Compound, Space group, experimental value, Theory, Total magnetic moment per atom [μ_B/atom]
Sc5S6, C2/m, -, PBEsol, 0.00
cubic Cd₆GeO₈, Fm3̄m, -, r2SCAN, 0.00
cubic B₆Co₂₁Ge₂, Fm3̄m, "saturation moment per atom 0.406 μB (tau (Cr23C6 type), per Co atom, extrapolated to 0 K and infinite field)", PBEsol, 0.65
tetragonal Ba₄S₅Sn, I4, -, r2SCAN+rVV10, 0.00